Calculated properties

HISS predicts that O-site vacancy in amorphous quaternary In–Mg–Zn–O, In:Mg:Zn = 3:1:2 (mean over sites, E<sub>F</sub> = E<sub>c</sub>, versus ½O<sub>2</sub>) (remark: a learned potential made the glass; not checked against measurements; some of its traps are shallow in r2SCAN, and may ionise in a larger cell) has a defect formation energy, q = 0 of 3.59 eV.

DFT-HSE06 gives hydrogen interstitial near the interface between orthorhombic HfO<sub>2</sub>(100) and amorphous Al<sub>2</sub>O<sub>3</sub> (3.5 Å into the amorphous Al2O3 from interface 1, bonded to 1 O at charge +1, bonded to 2 Al at charge -1, Fermi level at the VBM of orthorhombic HfO2, against H2 molecules) (remark: one site in one model; not checked against measurements) a formation energy (q = 0) of 2.55 eV and a formation energy (q = -1) of 5.01 eV.